Calculations on the V4W5(010) surface (space group C2/m) (film thickness 8.6 Å) with DFT-PBEsol yield a work function of 4.85 eV.
With rev-vdW-DF2, we obtain for the (001) surface of La2AsSe (space group I41/amd) (12.1 Å film) (remark: doubtful) a work function of 2.93 eV.